Relaxed structures from a DFT study of these cases:
- MoOCl4 adsorbed on hydroxylated hexagonal La2O3(0001), with 10.0 OH per nm²
- the reaction MoOCl4 → MoOCl3* + Cl* on hydroxylated hexagonal La2O3(0001), with 10.0 OH per nm²
- the reaction O-H* + MoOCl4 → O-MoCl4(OH)* on hydroxylated hexagonal La2O3(0001), with 10.0 OH per nm²
- the reaction O-H* + MoOCl4 → O-MoOCl3* + HCl on hydroxylated hexagonal La2O3(0001), with 10.0 OH per nm²

They can include metastable forms and reference structures, such as a clean host or a free molecule. Learned potentials proposed many of the starting structures, and made any amorphous part.

A slab (Cl4H12La36MoO61), relaxed in r2SCAN+rVV10 with the first 45 atoms held:
114
Lattice="11.7859 0 0 -5.893 10.2069 0 0 0 32.5" pbc="T T F"
O 1.963 1.134 6
O 5.892 1.134 6
O 9.82 1.134 6
O -0.001 4.536 6
O 3.927 4.536 6
O 7.856 4.536 6
O -1.966 7.938 6
O 1.963 7.938 6
O 5.892 7.938 6
La -0.001 2.267 6.603
La 3.928 2.267 6.603
La 7.856 2.267 6.603
La -1.965 5.67 6.603
La 1.963 5.67 6.603
La 5.892 5.67 6.603
La -3.93 9.072 6.603
La -0.001 9.072 6.603
La 3.928 9.072 6.603
O 3.926 0 8.106
O 7.855 0 8.106
O 11.784 0 8.106
O 1.962 3.402 8.106
O 5.891 3.402 8.106
O 9.82 3.402 8.106
O -0.002 6.805 8.106
O 3.926 6.805 8.106
O 7.855 6.805 8.106
La 1.96 1.131 9.585
La 5.888 1.131 9.585
La 9.817 1.131 9.585
La -0.005 4.533 9.585
La 3.924 4.533 9.585
La 7.853 4.533 9.585
La -1.969 7.936 9.585
La 1.96 7.936 9.585
La 5.888 7.936 9.585
O -0.004 2.265 10.241
O 3.924 2.265 10.241
O 7.853 2.265 10.241
O -1.968 5.668 10.241
O 1.96 5.668 10.241
O 5.889 5.668 10.241
O -3.933 9.07 10.241
O -0.004 9.07 10.241
O 3.924 9.07 10.241
O 5.88 1.018 12.03
O 1.901 1.168 12.034
O 9.878 1.167 12.039
O 5.885 7.956 11.975
O 3.986 4.577 12.086
O 7.774 4.567 12.072
O 1.939 7.89 12.139
O 0.003 4.581 12.221
O -1.921 7.886 12.157
La 3.909 2.222 12.669
La 7.858 2.21 12.684
La -2.065 5.608 12.741
La 5.889 5.791 12.722
La 0.012 9.047 12.672
La -0.007 2.263 12.768
La 2.052 5.624 12.769
La -3.98 9.108 12.751
La 3.973 9.112 12.769
O 5.859 2.757 14.202
O 2.545 3.235 14.297
O 9.186 3.248 14.302
O -4.036 7.231 14.31
O 4.047 7.28 14.338
O 5.963 9.951 14.268
O 3.646 0.17 14.469
O 8.124 0.214 14.456
H 5.884 3.655 14.636
O -1.683 5.838 15.104
O 0.027 8.696 15.079
O -0.045 2.515 15.2
O 5.889 5.165 15.173
O 1.733 5.855 15.176
La 5.856 0.8 15.674
La 1.901 1.404 15.75
La 9.792 1.414 15.827
La 5.897 7.793 15.756
La -2.084 7.946 15.836
La 3.721 4.586 15.881
La 8.064 4.618 15.852
La 2.097 7.96 15.98
La -0.006 4.67 16.233
O 4.217 2.276 16.707
O 7.52 2.301 16.656
O 4.078 9.324 16.736
O -3.999 9.409 16.95
O 4.059 6.558 17.19
O 7.874 6.613 17.187
O -1.966 3.687 17.341
O 1.93 3.674 17.34
O -0.065 6.968 17.289
H 7.472 2.334 17.623
H 4.176 2.2 17.667
H 4.312 9.444 17.666
H -4.602 9.684 17.662
H -2.581 9.758 17.685
O -1.578 9.789 17.71
O 1.339 9.932 17.796
H -3.897 6.798 18.13
H 3.963 6.758 18.126
Cl -0.023 1.224 18.232
H -1.883 3.336 18.233
H 1.774 3.271 18.2
H 0.002 7.045 18.246
H -1.276 9.531 18.596
Mo 1.324 9.889 19.528
Cl 2.292 7.717 19.573
Cl 6.582 1.967 19.686
O -0.175 9.333 20.084
Cl 8.977 0.275 20.895

A slab (H12La36O60), relaxed in r2SCAN+rVV10 with the first 45 atoms held:
108
Lattice="11.7859 0 0 -5.893 10.2069 0 0 0 32.5" pbc="T T F"
O 1.963 1.134 6
O 5.892 1.134 6
O 9.82 1.134 6
O -0.001 4.536 6
O 3.927 4.536 6
O 7.856 4.536 6
O -1.966 7.938 6
O 1.963 7.938 6
O 5.892 7.938 6
La -0.001 2.267 6.603
La 3.928 2.267 6.603
La 7.856 2.267 6.603
La -1.965 5.67 6.603
La 1.963 5.67 6.603
La 5.892 5.67 6.603
La -3.93 9.072 6.603
La -0.001 9.072 6.603
La 3.928 9.072 6.603
O 3.926 0 8.106
O 7.855 0 8.106
O 11.784 0 8.106
O 1.962 3.402 8.106
O 5.891 3.402 8.106
O 9.82 3.402 8.106
O -0.002 6.805 8.106
O 3.926 6.805 8.106
O 7.855 6.805 8.106
La 1.96 1.131 9.585
La 5.888 1.131 9.585
La 9.817 1.131 9.585
La -0.005 4.533 9.585
La 3.924 4.533 9.585
La 7.853 4.533 9.585
La -1.969 7.936 9.585
La 1.96 7.936 9.585
La 5.888 7.936 9.585
O -0.004 2.265 10.241
O 3.924 2.265 10.241
O 7.853 2.265 10.241
O -1.968 5.668 10.241
O 1.96 5.668 10.241
O 5.889 5.668 10.241
O -3.933 9.07 10.241
O -0.004 9.07 10.241
O 3.924 9.07 10.241
O 5.865 1.044 12.025
O 1.896 1.16 12.046
O 9.895 1.188 12.029
O 5.88 7.922 11.963
O 3.964 4.568 12.112
O 7.777 4.589 12.073
O -1.908 7.875 12.125
O 1.949 7.901 12.109
O 0.011 4.567 12.31
La 3.904 2.222 12.675
La 7.853 2.23 12.673
La 5.88 5.775 12.737
La -3.969 9.071 12.731
La 0.017 9.06 12.663
La -0.01 2.241 12.799
La -2.065 5.629 12.752
La 2.056 5.667 12.79
La 3.979 9.12 12.751
O 5.849 2.807 14.189
O 6.046 9.84 14.245
O 8.118 0.282 14.289
O 9.178 3.282 14.338
O -4.014 7.152 14.323
O 4.03 7.348 14.344
O 3.608 0.02 14.435
O 2.513 3.142 14.374
H 5.873 3.679 14.663
O 0.052 8.564 15
O -1.659 5.881 15.137
O 5.821 5.202 15.237
O 1.797 5.755 15.186
O -0.138 2.307 15.315
La 5.95 0.755 15.675
La 1.89 1.246 15.703
La 5.883 7.818 15.749
La 8.055 4.721 15.825
La -2.076 8.029 15.816
La 9.551 1.399 15.876
La 3.689 4.503 15.944
La 2.114 8.012 16.004
La -0.002 4.571 16.084
O 7.358 2.56 16.724
O 4.144 2.075 16.755
O 4.382 9.464 16.839
O -4.048 9.371 16.89
O 1.554 10.027 17.154
O 3.919 6.585 17.274
O 7.946 6.646 17.304
O 1.801 3.489 17.386
O -1.891 3.603 17.357
O 0.156 6.785 17.454
H 7.408 2.092 17.568
H 4.089 1.948 17.708
H 3.93 9.41 17.689
H -4.012 8.992 17.773
H 0.26 9.639 17.76
H -0.485 8.327 17.911
O -0.741 9.285 17.862
H 4.002 6.696 18.224
H 1.903 3.306 18.323
H 9.592 3.575 18.268
H -3.758 6.615 18.261
H 0.336 6.555 18.372

A slab (Cl4H12La36MoO61), relaxed in r2SCAN+rVV10 with the first 45 atoms held:
114
Lattice="11.7859 0 0 -5.893 10.2069 0 0 0 32.5" pbc="T T F"
O 1.963 1.134 6
O 5.892 1.134 6
O 9.82 1.134 6
O -0.001 4.536 6
O 3.927 4.536 6
O 7.856 4.536 6
O -1.966 7.938 6
O 1.963 7.938 6
O 5.892 7.938 6
La -0.001 2.267 6.603
La 3.928 2.267 6.603
La 7.856 2.267 6.603
La -1.965 5.67 6.603
La 1.963 5.67 6.603
La 5.892 5.67 6.603
La -3.93 9.072 6.603
La -0.001 9.072 6.603
La 3.928 9.072 6.603
O 3.926 0 8.106
O 7.855 0 8.106
O 11.784 0 8.106
O 1.962 3.402 8.106
O 5.891 3.402 8.106
O 9.82 3.402 8.106
O -0.002 6.805 8.106
O 3.926 6.805 8.106
O 7.855 6.805 8.106
La 1.96 1.131 9.585
La 5.888 1.131 9.585
La 9.817 1.131 9.585
La -0.005 4.533 9.585
La 3.924 4.533 9.585
La 7.853 4.533 9.585
La -1.969 7.936 9.585
La 1.96 7.936 9.585
La 5.888 7.936 9.585
O -0.004 2.265 10.241
O 3.924 2.265 10.241
O 7.853 2.265 10.241
O -1.968 5.668 10.241
O 1.96 5.668 10.241
O 5.889 5.668 10.241
O -3.933 9.07 10.241
O -0.004 9.07 10.241
O 3.924 9.07 10.241
O 5.897 1.044 12.027
O 1.886 1.169 12.035
O 9.886 1.17 12.041
O 5.888 7.926 11.96
O 3.985 4.579 12.085
O 7.806 4.575 12.096
O -1.937 7.9 12.13
O 1.907 7.895 12.12
O -0.004 4.552 12.257
La 3.902 2.224 12.671
La 7.882 2.225 12.68
La 2.042 5.639 12.736
La 5.893 5.774 12.716
La -4.003 9.109 12.75
La -0.011 9.068 12.656
La 3.969 9.099 12.75
La 0.002 2.23 12.845
La -2.039 5.637 12.754
O 5.886 2.823 14.154
O 5.82 9.876 14.163
O 2.528 3.236 14.317
O 9.301 3.225 14.315
O 3.993 7.188 14.303
O -4.014 7.277 14.338
O 3.675 0.26 14.41
O 8.127 0.208 14.465
H 5.912 3.682 14.651
O -0.004 8.701 15.032
O -1.685 5.849 15.144
O 1.658 5.872 15.115
O 5.941 5.219 15.197
O 0.061 2.344 15.409
La 5.861 0.833 15.656
La 5.869 7.817 15.735
La 9.787 1.38 15.82
La 3.727 4.707 15.771
La 8.111 4.66 15.841
La 2.151 1.423 15.905
La -2.084 8.026 15.901
La 2.04 7.973 15.907
La 0.011 4.63 16.192
O 7.567 2.312 16.643
O 4.386 2.537 16.666
O 4.033 9.34 16.767
O -4.444 9.479 16.803
O 3.944 6.581 17.214
O 7.923 6.677 17.24
O 0.041 6.96 17.295
O -1.65 10.019 17.295
O 1.924 3.631 17.372
O -1.894 3.665 17.37
H 4.413 2.327 17.606
H 7.482 2.359 17.604
H 4.1 9.233 17.723
H -4.08 9.293 17.674
O 1.237 9.867 17.862
H 3.847 6.777 18.15
H 7.895 6.647 18.201
H 0.035 7.148 18.239
H -1.385 9.91 18.215
H 9.692 3.394 18.271
H 2.21 3.654 18.289
Cl 9.339 1.074 19.415
Cl 6.198 1.965 19.55
Mo 1.403 10.067 19.561
Cl 2.677 8.103 19.786
O -0.245 9.172 19.875
H -0.466 9.131 20.817
Cl 7.39 0.046 21.948

A slab (Cl3H11La36MoO61), relaxed in r2SCAN+rVV10 with the first 45 atoms held:
112
Lattice="11.7859 0 0 -5.893 10.2069 0 0 0 32.5" pbc="T T F"
O 1.963 1.134 6
O 5.891 1.134 6
O 9.82 1.134 6
O -0.001 4.536 6
O 3.927 4.536 6
O 7.856 4.536 6
O -1.966 7.938 6
O 1.963 7.938 6
O 5.891 7.938 6
La -0.001 2.267 6.603
La 3.928 2.267 6.603
La 7.856 2.267 6.603
La -1.965 5.67 6.603
La 1.963 5.67 6.603
La 5.892 5.67 6.603
La -3.93 9.072 6.603
La -0.001 9.072 6.603
La 3.928 9.072 6.603
O 3.926 0 8.106
O 7.855 0 8.106
O 11.784 0 8.106
O 1.962 3.402 8.106
O 5.891 3.402 8.106
O 9.82 3.402 8.106
O -0.002 6.805 8.106
O 3.926 6.805 8.106
O 7.855 6.805 8.106
La 1.96 1.131 9.585
La 5.888 1.131 9.585
La 9.817 1.131 9.585
La -0.005 4.533 9.585
La 3.924 4.533 9.585
La 7.853 4.533 9.585
La -1.969 7.936 9.585
La 1.96 7.936 9.585
La 5.888 7.936 9.585
O -0.004 2.265 10.241
O 3.924 2.265 10.241
O 7.853 2.265 10.241
O -1.968 5.668 10.241
O 1.96 5.668 10.241
O 5.889 5.668 10.241
O -3.933 9.07 10.241
O -0.004 9.07 10.241
O 3.924 9.07 10.241
O 5.902 1.015 11.96
O 4.001 4.584 12.037
O 5.883 8.003 11.981
O 1.903 1.182 12.06
O 9.871 1.153 12.071
O 7.795 4.574 12.053
O -1.959 7.885 12.174
O -0.026 4.548 12.259
O 1.943 7.877 12.258
La 3.949 2.237 12.675
La 7.847 2.238 12.684
La 5.9 5.809 12.701
La -0.024 9.066 12.652
La -0.009 2.223 12.782
La -2.078 5.605 12.805
La 2.044 5.556 12.757
La -3.983 9.126 12.78
La 3.992 9.112 12.808
O 5.901 2.553 14.16
O 5.885 9.972 14.247
O 2.695 3.354 14.347
O 9.088 3.286 14.42
O -4.123 7.319 14.437
O 8.136 0.241 14.513
O 3.66 0.298 14.459
H 5.906 3.551 14.501
O 4.131 7.257 14.563
O 5.908 4.868 14.848
O -0.036 8.794 15.033
O -1.777 5.895 15.15
O 1.692 5.891 15.093
O -0.001 2.53 15.255
La 5.909 0.879 15.701
La 2.068 1.562 15.77
La 9.746 1.557 15.802
La 1.988 8.027 15.778
La 3.819 4.817 15.935
La 5.979 8.001 15.874
La -2.072 8.045 15.968
La 7.916 4.776 16.074
La -0.033 4.751 16.215
O 7.49 2.344 16.843
O 4.289 2.395 16.761
O 3.984 9.302 16.813
O -3.964 9.587 16.862
O 5.727 5.752 17.234
O -0.066 7.048 17.195
O 1.863 3.61 17.319
O -1.901 3.679 17.342
O -3.45 6.763 17.431
H 4.314 2.486 17.719
H 7.68 2.231 17.781
H -4.276 9.415 17.763
O -1.007 9.762 17.885
O 1.645 9.528 17.982
H 5.543 6.058 18.13
H 0.206 7.097 18.117
H 9.792 3.332 18.234
H 2.066 3.762 18.247
Cl 2.931 6.659 18.214
H -3.946 6.861 18.247
H -0.128 9.487 18.228
Mo 3.34 9.605 18.499
O 9.551 1.081 18.576
H -1.543 10.057 18.626
Cl 5.691 8.694 19.047
Cl 2.959 9.077 20.73

A slab (Cl3H11La36MoO61), relaxed in r2SCAN+rVV10 with the first 45 atoms held:
112
Lattice="11.7859 0 0 -5.893 10.2069 0 0 0 32.5" pbc="T T F"
O 1.963 1.134 6
O 5.892 1.134 6
O 9.82 1.134 6
O -0.001 4.536 6
O 3.927 4.536 6
O 7.856 4.536 6
O -1.966 7.938 6
O 1.963 7.938 6
O 5.892 7.938 6
La -0.001 2.267 6.603
La 3.928 2.267 6.603
La 7.856 2.267 6.603
La -1.965 5.67 6.603
La 1.963 5.67 6.603
La 5.892 5.67 6.603
La -3.93 9.072 6.603
La -0.001 9.072 6.603
La 3.928 9.072 6.603
O 3.926 0 8.106
O 7.855 0 8.106
O 11.784 0 8.106
O 1.962 3.402 8.106
O 5.891 3.402 8.106
O 9.82 3.402 8.106
O -0.002 6.805 8.106
O 3.926 6.805 8.106
O 7.855 6.805 8.106
La 1.96 1.131 9.585
La 5.888 1.131 9.585
La 9.817 1.131 9.585
La -0.005 4.533 9.585
La 3.924 4.533 9.585
La 7.853 4.533 9.585
La -1.969 7.936 9.585
La 1.96 7.936 9.585
La 5.888 7.936 9.585
O -0.004 2.265 10.241
O 3.924 2.265 10.241
O 7.853 2.265 10.241
O -1.968 5.668 10.241
O 1.96 5.668 10.241
O 5.889 5.668 10.241
O -3.933 9.07 10.241
O -0.004 9.07 10.241
O 3.924 9.07 10.241
O 5.905 1.019 11.959
O 1.937 1.212 12.025
O 9.827 1.179 12.025
O 5.875 7.992 11.96
O 4.008 4.557 12.052
O 7.794 4.553 12.068
O -1.959 7.876 12.217
O -0.015 4.567 12.251
O 1.936 7.862 12.317
La 3.973 2.212 12.685
La 7.829 2.226 12.704
La 5.901 5.811 12.72
La -0.029 9.069 12.677
La -4.023 9.158 12.743
La -0.014 2.2 12.76
La 2.053 5.543 12.765
La -2.068 5.587 12.796
La 4.016 9.144 12.769
O 11.739 0.007 14.025
O 5.9 2.405 14.317
O 3.571 0.15 14.415
O 9.112 3.232 14.425
O 2.736 3.299 14.374
O -4.178 7.311 14.376
O 8.236 0.136 14.508
O 4.177 7.195 14.506
H 5.923 3.382 14.591
O 5.95 4.858 14.881
O 1.726 5.854 15.143
O 0.007 8.698 15.055
O -1.743 5.869 15.164
O 0.039 2.604 15.268
La 2.147 8.042 15.629
La 2.05 1.5 15.748
La 9.847 1.479 15.75
La -2.216 8.114 15.723
La 3.837 4.677 15.949
La 5.959 0.721 15.964
La 5.987 7.672 15.993
La 7.97 4.641 16.085
La -0.015 4.739 16.229
O 4.179 9.223 16.744
O -4.24 9.512 16.696
O 4.266 2.285 16.807
O 7.6 2.252 16.874
O 1.871 3.566 17.339
O 5.755 5.5 17.349
O -3.534 6.779 17.27
O -1.853 3.663 17.372
O 0.052 7.119 17.63
H -4.394 9.381 17.644
O -1.176 9.446 17.553
H 7.84 2.136 17.801
H 4.175 2.323 17.765
H -0.35 8.029 17.786
O 1.827 9.564 17.777
Cl 3.004 6.655 18.138
H 9.882 3.232 18.23
H -3.814 6.881 18.184
H 0.813 7.06 18.232
H 2.054 3.646 18.28
H 5.618 5.769 18.265
Mo 3.473 9.563 18.41
H -1.651 9.691 18.351
O 9.751 1.027 18.498
Cl 5.739 8.534 19.089
Cl 2.931 9.061 20.611

A slab (H12La36O60), relaxed in r2SCAN+rVV10 with the first 45 atoms held:
108
Lattice="11.7859 0 0 -5.893 10.2069 0 0 0 32.5" pbc="T T F"
O 1.963 1.134 6
O 5.891 1.134 6
O 9.82 1.134 6
O -0.001 4.536 6
O 3.927 4.536 6
O 7.856 4.536 6
O -1.966 7.938 6
O 1.963 7.938 6
O 5.891 7.938 6
La -0.001 2.267 6.603
La 3.928 2.267 6.603
La 7.856 2.267 6.603
La -1.965 5.67 6.603
La 1.963 5.67 6.603
La 5.892 5.67 6.603
La -3.93 9.072 6.603
La -0.001 9.072 6.603
La 3.928 9.072 6.603
O 3.926 0 8.106
O 7.855 0 8.106
O 11.784 0 8.106
O 1.962 3.402 8.106
O 5.891 3.402 8.106
O 9.82 3.402 8.106
O -0.002 6.805 8.106
O 3.926 6.805 8.106
O 7.855 6.805 8.106
La 1.96 1.131 9.585
La 5.888 1.131 9.585
La 9.817 1.131 9.585
La -0.005 4.533 9.585
La 3.924 4.533 9.585
La 7.853 4.533 9.585
La -1.969 7.936 9.585
La 1.96 7.936 9.585
La 5.888 7.936 9.585
O -0.004 2.265 10.241
O 3.924 2.265 10.241
O 7.853 2.265 10.241
O -1.968 5.668 10.241
O 1.96 5.668 10.241
O 5.889 5.668 10.241
O -3.933 9.07 10.241
O -0.004 9.07 10.241
O 3.924 9.07 10.241
O 5.881 1.047 12.011
O 1.891 1.16 12.041
O 9.888 1.18 12.044
O 5.887 7.935 11.962
O 3.975 4.569 12.106
O 7.782 4.575 12.083
O -1.918 7.88 12.123
O 1.94 7.903 12.13
O -0.003 4.563 12.256
La 3.908 2.212 12.677
La 7.851 2.221 12.684
La 5.885 5.784 12.735
La -3.966 9.077 12.748
La 0 9.071 12.66
La 3.988 9.112 12.748
La -0.002 2.249 12.797
La -2.064 5.632 12.753
La 2.044 5.643 12.752
O 5.851 2.775 14.211
O 6.005 9.87 14.238
O 2.495 3.181 14.328
O 9.18 3.257 14.342
O -4.042 7.159 14.315
O 4.046 7.275 14.314
O 3.631 0.139 14.412
O 8.146 0.238 14.395
H 5.881 3.649 14.676
O 0.038 8.665 14.993
O -1.674 5.847 15.131
O 1.735 5.799 15.14
O 5.854 5.188 15.236
O -0.089 2.365 15.33
La 1.937 1.296 15.706
La 5.894 7.827 15.746
La 5.897 0.773 15.762
La 9.644 1.413 15.842
La 8.064 4.713 15.827
La 3.69 4.581 15.858
La -2.008 8.013 15.917
La 2.102 7.993 15.893
La -0.001 4.631 16.171
O 4.168 2.253 16.711
O 7.417 2.486 16.731
O 4.327 9.44 16.797
O -4.102 9.401 16.888
O 3.901 6.597 17.233
O 7.921 6.659 17.32
O 0.069 6.882 17.28
O 1.847 3.53 17.394
O -1.898 3.614 17.389
O 1.66 9.896 17.407
H 7.527 2.183 17.639
H 3.812 9.396 17.613
O -1.139 9.657 17.558
H 4.031 2.251 17.663
H -4.095 8.926 17.725
H 0.915 9.739 18.006
H -1.88 10.086 17.996
H -0.039 7.363 18.106
H 3.908 6.748 18.182
H 9.628 3.575 18.313
H 7.965 6.565 18.275
H 1.92 3.489 18.35

A slab (Cl4H12La36MoO61), relaxed in r2SCAN+rVV10 with the first 45 atoms held:
114
Lattice="11.7859 0 0 -5.893 10.2069 0 0 0 32.5" pbc="T T F"
O 1.963 1.134 6
O 5.892 1.134 6
O 9.82 1.134 6
O -0.001 4.536 6
O 3.927 4.536 6
O 7.856 4.536 6
O -1.966 7.938 6
O 1.963 7.938 6
O 5.892 7.938 6
La -0.001 2.267 6.603
La 3.928 2.267 6.603
La 7.856 2.267 6.603
La -1.965 5.67 6.603
La 1.963 5.67 6.603
La 5.892 5.67 6.603
La -3.93 9.072 6.603
La -0.001 9.072 6.603
La 3.928 9.072 6.603
O 3.926 0 8.106
O 7.855 0 8.106
O 11.784 0 8.106
O 1.962 3.402 8.106
O 5.891 3.402 8.106
O 9.82 3.402 8.106
O -0.002 6.805 8.106
O 3.926 6.805 8.106
O 7.855 6.805 8.106
La 1.96 1.131 9.585
La 5.888 1.131 9.585
La 9.817 1.131 9.585
La -0.005 4.533 9.585
La 3.924 4.533 9.585
La 7.853 4.533 9.585
La -1.969 7.936 9.585
La 1.96 7.936 9.585
La 5.888 7.936 9.585
O -0.004 2.265 10.241
O 3.924 2.265 10.241
O 7.853 2.265 10.241
O -1.968 5.668 10.241
O 1.96 5.668 10.241
O 5.889 5.668 10.241
O -3.933 9.07 10.241
O -0.004 9.07 10.241
O 3.924 9.07 10.241
O 5.888 1.019 12.022
O 1.927 1.177 12.001
O 9.847 1.19 12.018
O 5.882 7.947 11.951
O 3.991 4.56 12.091
O 7.772 4.558 12.08
O -1.918 7.88 12.17
O 1.936 7.897 12.164
O 0.001 4.585 12.26
La 3.919 2.211 12.682
La 7.845 2.215 12.704
La 5.889 5.791 12.728
La -4 9.122 12.708
La 0.004 9.052 12.689
La 4.004 9.144 12.736
La -0.005 2.22 12.777
La -2.066 5.606 12.754
La 2.059 5.619 12.762
O -5.807 10.104 14.067
O 5.833 2.671 14.274
O 2.532 3.206 14.317
O 9.185 3.269 14.324
O -4.087 7.184 14.258
O 4.075 7.295 14.292
O 3.634 0.093 14.442
O 8.17 0.182 14.503
H 5.889 3.569 14.693
O 0.062 8.644 15.108
O -0.072 2.532 15.225
O 5.872 5.131 15.211
O 1.775 5.847 15.169
O -1.671 5.91 15.153
La -2.208 8.09 15.719
La 5.871 0.727 15.826
La 1.854 1.353 15.751
La 5.905 7.68 15.79
La 2.247 8.019 15.808
La 9.764 1.445 15.89
La 3.704 4.508 15.922
La 8.09 4.661 15.869
La 0.011 4.657 16.135
O 4.252 9.327 16.636
O 4.082 2.124 16.748
O 7.493 2.38 16.677
O -4.147 9.321 16.709
O 4.022 6.558 17.16
O 7.87 6.62 17.217
O -1.926 3.725 17.347
O 1.896 3.76 17.392
H 7.441 2.398 17.641
O 0.327 7.047 17.632
O -1.018 9.262 17.578
H 4.411 9.442 17.583
H -4.463 9.536 17.598
H 4.076 2.109 17.713
H -0.207 7.915 17.734
O 1.771 10.01 17.735
H 3.88 6.781 18.087
H -3.856 6.853 18.147
Cl 0.045 1.247 18.24
H 1.687 3.268 18.193
H -1.796 3.391 18.24
H -1.492 9.528 18.373
H 0.732 6.898 18.499
Cl 5.924 1.685 19.388
Mo 1.489 10.005 19.455
Cl 2.569 7.884 19.729
O 8.612 0.65 20.196
Cl -0.166 9.042 20.8

A slab (Cl4H12La36MoO61), relaxed in r2SCAN+rVV10 with the first 45 atoms held:
114
Lattice="11.7859 0 0 -5.893 10.2069 0 0 0 32.5" pbc="T T F"
O 1.963 1.134 6
O 5.891 1.134 6
O 9.82 1.134 6
O -0.001 4.536 6
O 3.927 4.536 6
O 7.856 4.536 6
O -1.966 7.938 6
O 1.963 7.938 6
O 5.891 7.938 6
La -0.001 2.267 6.603
La 3.928 2.267 6.603
La 7.856 2.267 6.603
La -1.965 5.67 6.603
La 1.963 5.67 6.603
La 5.892 5.67 6.603
La -3.93 9.072 6.603
La -0.001 9.072 6.603
La 3.928 9.072 6.603
O 3.926 0 8.106
O 7.855 0 8.106
O 11.784 0 8.106
O 1.962 3.402 8.106
O 5.891 3.402 8.106
O 9.82 3.402 8.106
O -0.002 6.805 8.106
O 3.926 6.805 8.106
O 7.855 6.805 8.106
La 1.96 1.131 9.585
La 5.888 1.131 9.585
La 9.817 1.131 9.585
La -0.005 4.533 9.585
La 3.924 4.533 9.585
La 7.853 4.533 9.585
La -1.969 7.936 9.585
La 1.96 7.936 9.585
La 5.888 7.936 9.585
O -0.004 2.265 10.241
O 3.924 2.265 10.241
O 7.853 2.265 10.241
O -1.968 5.668 10.241
O 1.96 5.668 10.241
O 5.889 5.668 10.241
O -3.933 9.07 10.241
O -0.004 9.07 10.241
O 3.924 9.07 10.241
O 1.882 1.149 12.045
O 9.889 1.169 12.035
O 5.894 7.925 11.951
O 5.879 1.037 12.059
O 3.963 4.57 12.08
O 7.794 4.585 12.077
O -1.917 7.911 12.129
O 1.922 7.907 12.109
O 0.014 4.551 12.27
La 3.872 2.231 12.665
La 7.886 2.244 12.668
La -2.04 5.635 12.717
La 5.872 5.772 12.718
La 0.011 9.057 12.664
La -0.011 2.229 12.844
La 2.054 5.66 12.762
La -3.997 9.084 12.757
La 3.986 9.095 12.761
O 5.838 2.901 14.102
O 5.891 9.814 14.167
O 2.469 3.214 14.322
O 9.325 3.274 14.289
O -3.998 7.196 14.334
O 4.045 7.184 14.255
O 8.079 0.367 14.419
O 3.689 0.241 14.505
H 5.912 3.742 14.632
O -1.619 5.918 15.053
O 0.056 8.739 15.092
O 5.916 5.226 15.214
O 1.727 5.869 15.156
O -0.036 2.275 15.411
La 5.887 0.893 15.523
La 5.867 7.809 15.723
La 3.729 4.635 15.814
La 8.117 4.768 15.764
La 2.028 1.404 15.907
La 9.651 1.446 15.884
La -2.024 7.988 15.906
La 0.002 4.599 16.097
La 2.022 7.925 16.105
O 7.428 2.543 16.554
O 4.287 2.315 16.74
O -4.117 9.327 16.723
O 4.142 9.386 16.767
O 4.033 6.566 17.184
O -0.067 6.846 17.225
O -1.901 3.649 17.328
O 1.907 3.713 17.301
O -3.768 6.623 17.291
H 7.238 2.562 17.502
O 1.397 10.138 17.456
H 4.369 2.318 17.7
H -4.085 9.143 17.667
H 4.041 9.253 17.719
H 3.857 6.747 18.114
H 2.109 3.375 18.179
H -3.699 6.573 18.248
H 0.031 7.025 18.167
H 9.655 3.54 18.255
Cl -1.237 9.608 18.472
O 2.213 1.295 18.787
H 2.977 0.718 18.974
Mo 7.059 0.238 19.17
O 6.43 1.809 19.167
Cl 2.107 8.004 19.26
H 1.584 1.142 19.499
Cl 9.234 0.928 19.65
Cl 0.42 9.864 21.289
